Simulation summary

PET-OMAD-S (machine-learned potential) predicts that a H<sub>i</sub><sup>0</sup> center in Sc<sub>8</sub>C<sub>2</sub>O (C2/m, No. 12) (33-atom cell, μ<sub>i</sub> = μ<sub>i</sub>(pure element)) has a formation energy of -0.9 eV.
LDA gives a V<sub>Ga</sub><sup>0</sup> center in CuInGa<sub>4</sub>O<sub>8</sub> (F-43m, No. 216) (28-atom cell, μ<sub>i</sub> = μ<sub>i</sub>(pure element)) (remark: doubtful: it includes the strain energy of another functional's geometry) a formation energy of 5.9 eV.
rVV10 predicts that a neutral Nb-on-V antisite in VNbO4 (P-6m2) (24-atom cell, from the pure elements) has a formation energy of -1.0 eV.
HSE06 gives a V<sub>Ti</sub><sup>0</sup> center in TiNi<sub>2</sub>Ga (P4/mmm, No. 123) (32-atom cell, μ<sub>i</sub> = μ<sub>i</sub>(pure element)) (remark: doubtful: it includes the strain energy of another functional's geometry) a formation energy of 2.7 eV.
PBEsol predicts that an O<sub>i</sub><sup>0</sup> center in Mg<sub>7</sub>In<sub>2</sub> (P-31m, No. 162) (In-rich limit, 27-atom supercell) has a formation energy of -4.5 eV.
PET-OMAD-S (machine-learned potential) gives a neutral Se-on-Sb antisite (site 1 of 4) in Ge2Sb4SeTe7 (Pm) (28-atom cell, from the pure elements) (remark: doubtful: it includes the strain energy of another functional's geometry) a formation energy of 0.9 eV.
r²SCAN gives a neutral Ta-on-Mo antisite in Ta3Mo (Fm-3m) (32-atom cell, Ta-rich) a formation energy of 0.0 eV.
r²SCAN predicts that a Sb<sub>Pt</sub><sup>0</sup> center (6-fold site) in CaPt<sub>7</sub>Sb<sub>2</sub>P<sub>2</sub> (I4/mmm, No. 139) (24-atom cell, μ<sub>i</sub> = μ<sub>i</sub>(pure element)) has a formation energy of 2.2 eV.
HSE06 predicts that a v<sub>Ni</sub><sup>0</sup> center (site 1 of 3) in V<sub>3</sub>Ni<sub>5</sub> (Pbam, No. 55) (Ni-rich limit, 32-atom supercell) (remark: doubtful: it includes the strain energy of another functional's geometry) has a formation energy of 2.0 eV.
r²SCAN+D3(BJ) gives a neutral Se vacancy in TaSnS3Se (P3m1) (24-atom cell, from the pure elements) a formation energy of 2.5 eV.
HSE06 predicts that an O<sub>i</sub><sup>0</sup> center in Ca<sub>4</sub>Cu (Pm-3m, No. 221) (Cu-rich limit, 40-atom supercell) (remark: doubtful: it includes the strain energy of another functional's geometry) has a formation energy of -5.2 eV.
LDA predicts that a Mg<sub>i</sub><sup>0</sup> center in Mg<sub>7</sub>Sc (Fm-3m, No. 225) (Sc-rich limit, 64-atom supercell) (remark: doubtful: it includes the strain energy of another functional's geometry) has a formation energy of 1.2 eV.
HSE06 predicts that a V<sub>Bi</sub><sup>0</sup> center in YbBi<sub>2</sub>O<sub>4</sub>I (P4/mmm, No. 123) (32-atom cell, μ<sub>i</sub> = μ<sub>i</sub>(pure element)) (remark: doubtful: it includes the strain energy of another functional's geometry) has a formation energy of 7.0 eV.
r²SCAN+SOC predicts that a V<sub>Zn</sub><sup>0</sup> center (4-fold site) in La<sub>2</sub>Cu<sub>4</sub>Zn<sub>3</sub>Ga (P-4m2, No. 115) (30-atom cell, μ<sub>i</sub> = μ<sub>i</sub>(pure element)) (remark: doubtful: it includes the strain energy of another functional's geometry) has a formation energy of 1.1 eV.
r²SCAN gives a V<sub>Ca</sub><sup>0</sup> center in CaLaY<sub>2</sub>Ru (P4/mmm, No. 123) (30-atom cell, μ<sub>i</sub> = μ<sub>i</sub>(pure element)) a formation energy of 1.1 eV.
r²SCAN+D3(BJ)+SOC gives a Te<sub>Mo</sub><sup>0</sup> center (next to 2 S, 3 Se and 1 Te) in Mo<sub>4</sub>S<sub>2</sub>Se<sub>5</sub>Te (Pm, No. 6) (24-atom cell, μ<sub>i</sub> = μ<sub>i</sub>(pure element)) (remark: doubtful: it includes the strain energy of another functional's geometry) a formation energy of 5.6 eV.
PBEsol gives a V<sub>As</sub><sup>0</sup> center (site 2 of 2) in CdAs<sub>2</sub> (Pna2<sub>1</sub>, No. 33) (Cd-rich limit, 24-atom supercell) a formation energy of 1.9 eV.
r²SCAN+D3(BJ)-ATM predicts that a V<sub>Cu</sub><sup>0</sup> center (site 3 of 4) in Cu<sub>8</sub>In<sub>3</sub>Sn (P3m1, No. 156) (36-atom cell, μ<sub>i</sub> = μ<sub>i</sub>(pure element)) has a formation energy of 0.8 eV.
HSE06+D3(BJ) gives a V<sub>O</sub><sup>0</sup> center (next to 1 H) in Li<sub>3</sub>HTeO<sub>4</sub> (P2<sub>1</sub>/m, No. 11) (36-atom cell, μ<sub>i</sub> = μ<sub>i</sub>(pure element)) (remark: doubtful: it includes the strain energy of another functional's geometry) a formation energy of 4.2 eV.
r²SCAN predicts that a Sb<sub>i</sub><sup>0</sup> center in B<sub>6</sub>P<sub>2</sub>AsSb<sub>3</sub> (P3m1, No. 156) (48-atom cell, μ<sub>i</sub> = μ<sub>i</sub>(pure element)) has a formation energy of 7.3 eV.
HSE06 predicts that a neutral Al-on-Cu antisite (next to 4 Al, 1 Cu and 3 Ni) in Ni3Cu3Al2 (R3m) (32-atom cell, from the pure elements) (remark: doubtful: it includes the strain energy of another functional's geometry) has a formation energy of -0.4 eV.
PBEsol predicts that a V<sub>La</sub><sup>0</sup> center (12-fold site) in La<sub>3</sub>Pt<sub>4</sub>Zn<sub>4</sub> (C2/m, No. 12) (33-atom cell, μ<sub>i</sub> = μ<sub>i</sub>(pure element)) has a formation energy of 3.3 eV.
PBEsol predicts that a neutral W-on-Zr antisite in ZrWN2 (P-6m2) (32-atom cell, from the pure elements) has a formation energy of 3.3 eV.
r²SCAN gives a neutral W vacancy in W4MoO12 (I4/mmm) (34-atom cell, from the pure elements) (remark: doubtful) a formation energy of -2.4 eV.